Simulation summary

Task: estimate the rev-vdW-DF2 result for ordered Zr₁.₅Ti₀.₅N (Pm) (biaxially strained by -2.4% in the (010) plane).
Answer: D(E) averaged from about 0.4 eV below to about 0.4 eV above EF 0.545 states/eV per atom